{"compound": "otherwise adsorbate-free Ge(001)-2×1 at −1.5% in-plane strain", "system": "reaction SiH2* → SiH* + H* (decomposition of an adsorbed fragment; the group's H moves to a surface Ge atom that is two bonds from its site) bridging the two atoms of one dimer (Ge and Ge), periodic surface cell, 2.48 nm²", "method": "HSE06-D3(BJ)//r2SCAN+rVV10", "remark": "not checked against measurements", "ΔE_rxn [eV]": 0.33}
{"compound": "Ir(111) whose terrace holds 8.8 F atoms per nm²", "system": "etch step *IrF3 + *F → IrF4(g) (the Ir is an adatom, and takes F from the terrace), 1.02 nm^2 surface supercell", "method": "r2SCAN+rVV10", "remark": "not checked against measurements", "surface reaction energy before product desorption [eV]": 0.54, "ΔE_reaction (product adsorbed, most stable form found) [eV]": 0.48}
{"compound": "reaction Ru(cyclo[CCHCHCHCH])(Cp)* → Ru(Cp)* + cyclo[CCHCHCHCH]* on Ru(0001)", "method": "r2SCAN+rVV10//rev-vdW-DF2", "remark": "this method puts whole depositions too far uphill", "ΔrE for separately adsorbed species [eV]": 0.43}
{"compound": "α-cristobalite SiO₂(101), θ(F) = 4.9 nm⁻²", "system": "ligand transfer F* + Hacac → acac* + HF, which hands acac to a top Si atom (originally bonded to 3 O and 1 F), 1.63 nm^2 surface supercell", "method": "RPBE//r2SCAN+rVV10", "remark": "not checked against measurements; the product has a lower form", "reaction energy at infinite separation of both reactants and products [eV]": 1.32, "desorption energy of the product molecule [eV]": 0.25}
{"compound": "step in which adsorbed MoO₂Cl₂ and adsorbed H react to give adsorbed MoO₂Cl and adsorbed HCl on Mo(110)", "method": "RPBE//rev-vdW-DF2", "remark": "this method puts whole depositions too far uphill", "ΔrE for separately adsorbed species [eV]": 1.79}
{"compound": "amorphous HfO2 with 6.7 OH per nm²", "system": "reaction O-H* + HfCp(NMe2)3 → O-Hf(C5H5)(NMe2)2* + HNMe2 (HfCp(NMe2)3 = (cyclopentadienyl)tris(dimethylamido)hafnium) at a full inhibitor layer of methanesulfonic acid (bound by MeSO3H + OH* → CH3SO3* + H2O; 4.2 per nm²), less one molecule per cell,, 1.19 nm² cell", "method": "r2SCAN+rVV10", "remark": "not checked against measurements; one patch of a glass that a learned potential made; the reference layer relaxed to a lower form", "reaction energy including product desorption, relative to the separated reactants [eV]": 0.38}
{"compound": "CH₂N* → CH₂* + N* on the Si-terminated tetragonal MoSi₂(112) surface", "method": "optB88-vdW//rev-vdW-DF2", "remark": "not checked against measurements; the surface itself rearranges", "ΔrE for separately adsorbed species [eV]": -0.53}
{"compound": "Si₄₄N₆₂H₂₆ supercell representing amorphous SiN:H with 20 at% H", "system": "reaction Si-N + H2O → Si-OH + H-N of one molecule with one Si-N bond, single typical site: bond length 1.76 Å, Si under attack with 4 N neighbors, departing N with 3 Si neighbors and angles to the bond of 120° and 122°", "method": "r2SCAN+rVV10", "remark": "this method missed its lab check on reaction energies; the glass is a bond-switching model; other bonds change too; the attacked bond doesn't fully break", "ΔE_rxn (vs. free molecule + empty glass, negative = favourable) [eV]": 1.34}
{"compound": "*SiH₃CH₂CHCH₂ → *CH₂CHCH₂ + *SiH₃ on the Si-terminated (111) facet of CoSi₂", "method": "RPBE//rev-vdW-DF2", "remark": "not checked against measurements", "ΔrE for separately adsorbed species [eV]": -0.57}
{"compound": "otherwise pristine InP(001)-2×4 in the mixed-dimer model", "system": "reaction CH3* + H* → CH4(g) (recombinative desorption) at the two atoms of one dimer (In-CH3 and P-H), periodic surface cell, 2.77 nm²", "method": "ωB97M-V//r2SCAN+rVV10", "remark": "not checked against measurements", "reaction energy to the separated products [eV]": -0.03, "ΔE_rxn (adsorbed products, before desorption) [eV]": -0.17, "desorption energy E_des (gaseous product) [eV]": 0.14}
{"compound": "CH₃CH₂CH₂C* → CH₃CH₂CHC* + H* on Si-terminated TiSi(210) (b < c < a)", "method": "r2SCAN+rVV10//rev-vdW-DF2", "remark": "not checked against measurements", "ΔrE for separately adsorbed species [eV]": 0.33}
{"compound": "otherwise H-saturated Si(001)(2×1) containing SB steps without rebonding", "system": "reaction SiCl2(g) → SiCl2* (addition to dangling bonds; the Si atom bridges the two sites) at two neighbouring atoms of a step's edge (bare Si and bare Si), periodic surface cell, 4.73 nm²", "method": "RPBE//r2SCAN+rVV10", "remark": "not checked against measurements", "energy change on going from the separated reactants to the product [eV]": -1.49}
{"compound": "amorphous Si₃N₄ with surface densities of 4.3 NH₂ and 4.3 NH per nm²", "system": "reaction N-H* + Ru(EtCp)(dmpd) → N-Ru(EtCp)* + Hdmpd (Ru(EtCp)(dmpd) = (2,4-dimethylpentadienyl)(ethylcyclopentadienyl)ruthenium), simulation cell cross-section 1.16 nm²", "method": "r2SCAN+rVV10", "remark": "not checked against measurements; its edge-sharing tetrahedra may be unusually reactive; one patch of a glass that a learned potential made; the slab has a lower form", "reaction energy to the adsorbed products, relative to the separated reactants [eV]": -0.27, "reaction energy including product desorption, relative to the separated reactants [eV]": 1.67, "desorption energy E_des of the gas-phase product [eV]": 1.94}
{"compound": "the reaction cyclo[CH2CH2CHCHCH]* → CpH* + H* on Rh(111)", "method": "rev-vdW-DF2", "remark": "not checked against measurements", "ΔrE for separately adsorbed species [eV]": -0.40}
{"compound": "loss of one H atom from adsorbed CH₂CH to the Hf/N-terminated HfN(100) surface, leaving C₂H₂* and H*", "method": "optB88-vdW//rev-vdW-DF2", "remark": "not checked against measurements; the program warned about an electronic state", "ΔrE for separately adsorbed species [eV]": 0.19}
{"compound": "amorphous Al₂O₃ surface with an OH density of 7.2 nm⁻²", "system": "reaction O-H* + Ru(EtCp)2 → O-Ru(EtCp)* + EtCpH (Ru(EtCp)2 = bis(ethylcyclopentadienyl)ruthenium) at a full inhibitor layer of bis(dimethylamino)dimethylsilane (bound by SiMe2(NMe2)2 + H* → SiC4H12N* + C2H7N; 1.8 per nm²), less one molecule per cell,, simulation cell cross-section 1.11 nm²", "method": "rev-vdW-DF2//r2SCAN+rVV10", "remark": "not checked against measurements; one patch of a glass that a learned potential made; the slab has a lower form", "reaction energy to the adsorbed products, relative to the separated reactants [eV]": 0.52, "reaction energy including product desorption, relative to the separated reactants [eV]": 1.58}